Computed values

[HSE06 (partly with r2SCAN force constants) + T-matrix and Boltzmann transport] MgO (space group No. 225), niobium substituting for magnesium, neutral defect with 3 unpaired electrons, concentration 1 × 10²⁰ cm⁻³ (remark: the same calculation in r2SCAN missed its lab check; leaves out scattering by the defect's spin or reorientation): κL (300 K, defect mass perturbation only) = 45.3 W/(m K), lattice thermal conductivity κL at room temperature including only the force-constant perturbation of the defect = 48.1 W/(m K)
[HSE06 (partly with r2SCAN force constants) + T-matrix and Boltzmann transport] 4H-CSi (space group No. 186), niobium substituting for silicon, 4H polytype, quasicubic silicon site, +1 charge state, defect density 1 × 10²⁰ cm⁻³, without phonon-electron scattering, orientational average (remark: the same calculation in r2SCAN missed its lab check on dopants that give free carriers; the defect's scattering is probably a little low; from a small supercell, whose images affect the defect strongly): lattice thermal conductivity at room temperature with a boundary scattering length of 20 nm = 25.7 W/(m K), lattice thermal conductivity at room temperature with a boundary scattering length of 100 nm = 53.7 W/(m K), lattice thermal conductivity at room temperature with a boundary scattering length of 1000 nm = 88.0 W/(m K)
[r2SCAN + T-matrix and Boltzmann transport] GaInO4Zn (space group No. 160), chromium substituting for zinc, modeled as ordered, 1 x 10^20 defects per cm^3 of charge +2 and 2 unpaired spins, ignoring phonon scattering by free carriers, mean over all directions (remark: this method missed its lab check on dopants that give free carriers; the defect's scattering is probably a little low; leaves out scattering by the defect's spin or reorientation; the real, disordered material conducts heat much less well): lattice thermal conductivity κL at room temperature including only the force-constant perturbation of the defect = 21.1 W/(m K)
[HSE06 (partly with r2SCAN force constants) + T-matrix and Boltzmann transport] alpha-Ge, yttrium at a substitutional site, defect charge +1, Y in a relaxed off-site position, scattering by free carriers excluded, 1e20 defects per cm³ (remark: the same calculation in r2SCAN missed its lab check on dopants that give free carriers; from a small supercell, whose images affect the defect strongly; rough, as an atom is too loosely held to be harmonic): lattice thermal conductivity at room temperature with a boundary scattering length of 20 nm = 5.56 W/(m K), lattice thermal conductivity at room temperature with a boundary scattering length of 100 nm = 9.19 W/(m K), lattice thermal conductivity at room temperature with a boundary scattering length of 1000 nm = 13.0 W/(m K)